DFT results

An In atom (bonded to 5 O at 2.09 to 2.25 Å) in amorphous In-Zn oxide (In:Zn = 5:1) (defect-free, quenched sample 6) was studied in HSE06 on r2SCAN geometries (remark: such values missed their lab check, which had only other elements; a learned potential made the glass), where its QCC C_Q for In-115 equals 261 MHz.
Within r2SCAN, an In atom (bonded to 6 O at 2.07 to 2.26 Å) in amorphous multicomponent oxide with In, Ga and Zn cations in a mole ratio of 10:1:1 (defect-free, quenched sample 6) (remark: such values missed their lab check, which had only other elements; a learned potential made the glass) is found to have a QCC C_Q for In-115 of -90 MHz and a quadrupolar asymmetry of 0.81.